First-principles data

Task: estimate the r2SCAN+rVV10 result for a cluster of 2 Mo atoms on the 2×1-reconstructed Si(100) surface with one Cl adsorbed on each dimer atom (most stable structure found, including reactions with the surface) (remark: may include a change of the surface itself; it reacts with the surface, and a lower structure may well be missing).
Answer: shortest Mo-Mo distance in the cluster 2.27 Å, shortest bond length to surface Cl 2.26 Å, cluster-projected net spin moment, Hirshfeld scheme 0.0 μB and cluster–support adhesion energy, E_adh (gas-phase cluster fixed in the adsorbed geometry as reference, positive for binding) 5.64 eV

Q: What does r2SCAN+rVV10 give for a 3-atom Mo cluster on Ru(0001), with a full layer of H in fcc hollows (lowest form found, including any reaction with the surface) (remark: it reacts with the surface, and a lower structure may well be missing)?
A: The shortest Mo-Mo distance in the cluster is 2.42 Å, the shortest bond length to surface H is 1.87 Å, the cluster charge by Bader (QTAIM) partitioning is 2.56 e, the cluster-projected net spin moment, Hirshfeld scheme is 0.0 μB and the cluster–support adhesion energy, E_adh (gas-phase cluster fixed in the adsorbed geometry as reference, positive for binding) is 11.61 eV.